Calculated properties

| formula | symmetry | system | method | remark | formation enthalpy [eV atom⁻¹] | experiment |
|---|---|---|---|---|---|---|
| monoclinic SiGe | C2/c | - | PET-OMAD-S (machine-learned potential) | - | 0.1 | - |
| TiN (titanium mononitride) | - | - | PBEsol | - | -2.0 | formation enthalpy -336.6 kJ/mol (NaCl type) |
| tetragonal YInN2 | P4/mmm | - | MACE-MPA-0 (machine-learned potential) | - | -0.7 | - |
| orthorhombic HgBe2S2Se | Imm2 | - | PW91 | - | -0.7 | - |
| Sr2TiGeO6 | Fm-3m | - | revPBE | - | -2.5 | - |
| cubic RbCuSe | F-43m | - | PBE+D3(BJ) | doubtful: it includes the strain energy of another functional's geometry | 0.1 | - |
| monoclinic Co5Ge2Si3 | C2/m | - | PBEsol | - | -0.3 | - |
| trigonal CdZn5Se3Te3 | P3m1 | - | WC | - | -0.4 | - |
| rhombohedral NaH6SO6F | R3 | - | SevenNet-0 (machine-learned potential) | - | -1.2 | - |
| trigonal Zr2SeTe3 | P-3m1 | P-3m1 order with 20% unlike pairs | LDA | doubtful: it includes the strain energy of another functional's geometry | -0.9 | - |
| Ga4Sb3P | P-43m | - | PBEsol | - | -0.1 | - |
| orthorhombic Ir2B3C | Pmn21 | - | PBE | - | 0.1 | - |